With r²SCAN+rVV10, we obtain for a lone Mo adatom on two epitaxial Ag monolayers strained to the in-plane lattice of the underlying Ru(0001) (remark: not checked against measurements; a lower site may have been missed; the adatom is metastable, as it's lower once it enters or rearranges the surface; the added element's arrangement is assumed) an adatom migration barrier for hopping in the most favorable direction of 0.015 eV.
With r²SCAN+rVV10, we obtain for the Co adatom on single-layer 1T-HfS2 (remark: this method missed its lab check on barriers; may depend on the cell and k-mesh; assumes that the spin changes freely along the path) an adatom migration barrier for hopping in the most favorable direction of 0.850 eV.